Simulation summary

[HSE06] complex of Ni_Mo and a nearby H adatom in unsupported monolayer 2H-MoS2 (remark: such sites, shapes and spins missed their lab check): shortest Ni–S interatomic distance at charge -2 = 2.19 Å, Bader charge of Ni for the defect in charge state -2 = 0.59 e, shortest H–S interatomic distance at charge -2 = 1.35 Å, vertical distance of H above the outermost atomic plane, charge -2 = 1.12 Å, Bader charge of H for the defect in charge state -2 = -0.03 e